Computed values

Crystal & Functional & Interface energy [J/m²] \\
\hline
Hf on Ge(111) & r²SCAN & -0.97 \\
RhIn/In$_{2}$AsP(001) & r²SCAN & 0.71 \\
VCoSi on AlGaN2(000-1) & r²SCAN & 1.93 \\
ScPt/c-BN(001) & r²SCAN & 2.97 \\
RhSn2 on InP(110) & r²SCAN & 1.01 \\
RhIn/Si(110) & r²SCAN & -0.17 \\
TaSi$_{2}$/Si(111), with interfacial P & r²SCAN & 1.61 \\
Sc/diamond(110) & r²SCAN & 1.95 \\